Computed values

pyridine adsorbed on AlN(10-10), with one F on each top Al and one H on each top N, coverage 1.08 per nm², intact
functional: r2SCAN+rVV10
net Bader charge on the adsorbate: 0.07 e
vacuum level shift on adsorption: -1.23 eV

SiI2N(CH3)2 adsorbed on Si/Ti-terminated C54-TiSi2(131) (axes a < b < c)
functional: rev-vdW-DF2
remark: an adsorbate has partly split; some starts fell apart, so it may be short-lived
net Bader charge on the adsorbate: -0.71 e
work function change on adsorption (one adsorbate per 1.11 nm²): 0.13 eV
highest harmonic wavenumber of the adsorbate: 3048 cm-1

Ta(NMe2)5 adsorbed on bare monoclinic HfO2(001), coverage 0.95 per nm², intact
functional: r2SCAN+rVV10
remark: partly dissociated, with a bond stretched by over 18%; the clean slab may have lower forms; at best metastable, as a reacted form is lower in r2SCAN+rVV10
net Bader charge on the adsorbate: 0.14 e
vacuum level shift on adsorption: -1.31 eV

SiHCl₃ adsorbed on Si-terminated PtSi(011) (axes b < a < c) precovered with 15.8 Si per nm², 1.58 nm² cell
functional: rev-vdW-DF2
remark: the search may have missed a lower arrangement of the layer
net Bader charge on the adsorbate: -0.05 e
work function change on adsorption: 0.08 eV
highest harmonic wavenumber of the adsorbate: 2203 cm-1